DFT results

Q: What does r2SCAN+U give for Na₂InNpCl₆ (space group R3, No. 146)?
A: The magnetisation is 0.16 T.

Task: estimate the r²SCAN result for Sc6RuPd (space group I4/mmm).
Answer: magnetisation 0.25 T and spin polarisation at Fermi level 54 %

Q: What does r2SCAN+rVV10 give for La₇ReBr₁₂ (space group R-3, No. 148)?
A: The magnetisation is 0.016 T and the spin polarisation at Fermi level is -89 %.

Q: What does r2SCAN+U give for Cr(SO₄)₂ (space group R3, No. 146)?
A: The magnetisation is 0.17 T and the spin polarisation at Fermi level is 100 %.

Task: estimate the r²SCAN result for Sc₄RuIr (space group P4/mmm, No. 123).
Answer: magnetisation 0.013 T and spin polarisation at Fermi level -12 %

Task: estimate the r²SCAN result for Y2Cr2Co15 (space group R-3m).
Answer: magnetisation 1.12 T and spin polarisation at Fermi level -49 %

Task: estimate the r²SCAN result for Sc3GaCN (space group P-3m1).
Answer: magnetisation 0.032 T and spin polarisation at Fermi level -1 %

Task: estimate the r²SCAN result for La2Co15Al2 (space group R-3m).
Answer: magnetisation 1.06 T and spin polarisation at Fermi level -47 %